DFT results

Ga2O3 in the amorphous state, Ga atom (with a share of the trapped electrons; neighbours O at 1.93, 1.99, 2.00 and 2.01 Å; nearest metal Ga at 2.54 Å; 2.54 Å from the defect) at interstitial H (charge -1; as a hydroxyl; nearest metals Ga at 2.4 Å, Ga at 2.5 Å, Ga at 2.7 Å, Ga at 2.7 Å and Ga at 2.8 Å) by r2SCAN ΔSCF (remark: not checked against measurements; a learned potential made the glass; metals trap two of the electrons; without the cell's charged background, about 0.2 eV higher per unit of positive charge) -> core-level Ga 2p binding-energy shift (relative to its element's mean in the defect-free film) -0.50 eV